Simulation summary

Q: What does r2SCAN give for Zn substituting for In (site 4 of 4) in In4Au3SnBi (space group P3m1) (1 in 16)?
A: The substitution energy is 0.3 eV.

Task: estimate the rMS-RPBEl result for V substituting for Zr in ZrTe (space group P-6m2) (1 in 18) (remark: doubtful: it includes the strain energy of another functional's geometry).
Answer: substitution energy 2.1 eV

Q: What does HSE06 give for bismuth incorporated on the aluminum sublattice in Heusler NbRu2Al (sublattice concentration 1/8)?
A: The substitution energy is 4.6 eV.

Task: estimate the r2SCAN+D3(BJ) result for aluminum incorporated on the magnesium sublattice in hexagonal MgYZn4 (space group No. 191) (sublattice concentration 1/6).
Answer: substitution energy 0.1 eV

Q: What does r2SCAN+D4 give for antimony incorporated on the tellurium sublattice (site 4 of 4) in triclinic ordered Hg0.25Zn0.75Te (space group No. 1) (sublattice concentration 1/16)?
A: The substitution energy is 1.4 eV.

Q: What does r2SCAN give for tellurium incorporated on the tungsten sublattice in monoclinic WAs2 (space group No. 12) (sublattice concentration 1/12)?
A: The substitution energy is 3.4 eV.

Q: What does PBEsol give for silver incorporated on the zinc sublattice in cubic RuRhZnSn (space group No. 216) (sublattice concentration 1/8)?
A: The substitution energy is 1.3 eV.

Task: estimate the SevenNet-l3i5 (machine-learned potential) result for vanadium incorporated on the manganese sublattice in tetragonal MnPtNi2N (space group No. 123) (sublattice concentration 1/8).
Answer: substitution energy -1.0 eV

Q: What does LDA give for Ge substituting for Ga (site 1 of 3) in In3Ga3P5As (space group Pm) (1 in 6) (remark: doubtful: it includes the strain energy of another functional's geometry)?
A: The substitution energy is 1.2 eV.

Task: estimate the PET-MAD-S 1.6 (machine-learned potential) result for nitrogen incorporated on the carbon sublattice in orthorhombic SnSi3CGe3 (space group No. 25) (sublattice concentration 1/4).
Answer: substitution energy -1.5 eV

Q: What does vdW-DF3-opt1 give for tin incorporated on the germanium sublattice (site 2 of 5) in triclinic Ge5Si2C9 (space group No. 1) (sublattice concentration 1/15) (remark: doubtful: it includes the strain energy of another functional's geometry)?
A: The substitution energy is 1.3 eV.

Q: What does PBEsol give for selenium incorporated on the phosphorus sublattice in hexagonal RbZnP (space group No. 187) (sublattice concentration 1/12) (remark: doubtful)?
A: The substitution energy is -0.4 eV.

Task: estimate the MACE-MPA-0 (machine-learned potential) result for manganese incorporated on the ruthenium sublattice (14-fold site) in tetragonal Ru2PtNiAl4 (space group No. 99) (sublattice concentration 1/8).
Answer: substitution energy 0.7 eV

Q: What does r2SCAN+rVV10 give for cobalt incorporated on the iridium sublattice in cubic CaIrP (space group No. 198) (sublattice concentration 1/8)?
A: The substitution energy is 0.9 eV.

Q: What does PET-OMat-S+D3(BJ) (machine-learned potential) give for iridium incorporated on the magnesium sublattice (site 1 of 2) in trigonal Mg2SiO4 (space group No. 164) (sublattice concentration 1/12)?
A: The substitution energy is 7.7 eV.

Task: estimate the BLYP result for bismuth incorporated on the tellurium sublattice (site 4 of 4) in triclinic Pb7SSe2Te4 (space group No. 1) (sublattice concentration 1/8) (remark: doubtful: it includes the strain energy of another functional's geometry).
Answer: substitution energy 1.7 eV